At the r²SCAN+U level, Cu3MgFe2O8 (R-3m) shows a mean on-site interatomic force constant (IFC) for Cu of 245 N/m, a mean on-site interatomic force constant (IFC) for Mg of 190 N/m, a mean on-site interatomic force constant (IFC) for Fe of 292 N/m and a mean on-site interatomic force constant (IFC) for O of 180 N/m.

At the r²SCAN level, SnCuLa3S7 (P63) shows a mean on-site interatomic force constant (IFC) for La of 110 N/m, a mean on-site interatomic force constant (IFC) for Cu of 97 N/m, a mean on-site interatomic force constant (IFC) for Sn of 244 N/m and a mean on-site interatomic force constant (IFC) for S of 113 N/m.

According to r²SCAN, MoO3 (P63/m) has a mean on-site interatomic force constant (IFC) for Mo of 798 N/m and a mean on-site interatomic force constant (IFC) for O of 284 N/m.

At the r²SCAN level, Pd2SmGe2 (I4/mmm) shows a mean on-site interatomic force constant (IFC) for Sm of 76 N/m, a mean on-site interatomic force constant (IFC) for Pd of 99 N/m and a mean on-site interatomic force constant (IFC) for Ge of 142 N/m.